{"compound": "Ca3Cr2O7", "space_group": "Cmc21", "method": "r²SCAN", "shear modulus [GPa]": 83, "Young's modulus [GPa]": 214}
{"compound": "Sc5As2Se2", "space_group": "Cmce", "method": "r²SCAN", "shear modulus [GPa]": 43, "Young's modulus [GPa]": 109}
{"compound": "Pt2Mo-type VNi2", "method": "r²SCAN", "shear modulus [GPa]": 95, "Young's modulus [GPa]": 250}
{"compound": "ZnTi5N6", "space_group": "C2/m", "method": "r²SCAN", "shear modulus [GPa]": 179, "Young's modulus [GPa]": 442}